Simulation summary

Crystal & Case & Method & Remark & ¹⁷O NMR quadrupolar coupling parameter C_Q [MHz] \\
\hline
low-density amorphous InGaZnO$_4$ (5.53 g/cm³) & O atom (bonded to 1 In, 1 Ga and 1 Zn; to 1 In, 1 Ga and 2 Zn without the defect; 2.85 Å from the defect) at an O vacancy holding one H (charge -1; as H on metal; the missing O was bonded to 1 In and 2 Zn; nearest metals Zn at 1.2 Å, In at 1.9 Å, Zn at 2.1 Å, Ga at 3.1 Å and Zn at 3.7 Å) & LAK on r2SCAN geometries & such values missed their lab check; a learned potential made the glass; metals trap two of the electrons, and in HSE06 such forms are almost never as stable as charge +1; includes a lasting rearrangement of the glass & 3.67 \\